DFT results

formula & symmetry & theory & result \\
\hline
MnFeCoNi & F-43m & r2SCAN & calculated density 7.95 g/cm^3; cohesive energy of the solid 4.51 eV per atom; electronic DOS g(E$_F$) 0.554 per eV per atom \\
PtPdSi & P$\bar{6}$2m, hexagonal & PBE & calculated density 12.41 g/cm^3; formation energy with respect to competing phases -10 meV atom⁻¹; cohesive energy of the solid 5.32 eV per atom; electronic DOS g(E$_F$) 0.19 per eV per atom \\
Cr$_2$ZnO$_2$Cl$_4$ & C2/m, monoclinic & r²SCAN+rVV10 & calculated density 3.32 g/cm^3; formation energy with respect to competing phases 28 meV atom⁻¹; cohesive energy of the solid 4.08 eV per atom \\
MnVO3 & P-1 & r²SCAN+U & calculated density 4.82 g/cm^3 \\